Simulation summary

[r²SCAN] rhombohedral perovskite lanthanum aluminate, magnesium atom occupying an aluminum lattice site complexed with a vacancy on the aluminum sublattice, lowest-energy structure taken separately for each charge (remark: rough, as the host's stress is far from linear; the pair may not be bound; not checked against measurements): pressure coefficient of the transition level's height above the valence band (-2/-4) = 15 meV/GPa, pressure coefficient of the transition level's depth below the conduction band (-2/-4) = -21 meV/GPa
[HSE] alpha-quartz silica, germanium atom occupying a silicon lattice site complexed with a magnesium atom occupying a silicon lattice site, lowest-energy structure taken separately for each charge (remark: depends on the cell's size; its two charges lie on unlike sites or axes; not checked against measurements): pressure coefficient of the transition level's height above the valence band (0/-1) = -88 meV/GPa, pressure coefficient of the transition level's depth below the conduction band (0/-1) = 193 meV/GPa